First-principles data

Within revPBE+D3, grossular (Ca3Al2Si3O12) is found to have an energy of formation of -3.05 eV/atom. When Ca3Al2Si3O12 (Ia-3d) is measured, the formation enthalpy is -6646.2 kJ/mol (grossular, 298 K).
Within PBE, CsCl-type LuIr is found to have a spin moment of Ir of 0.00 μB.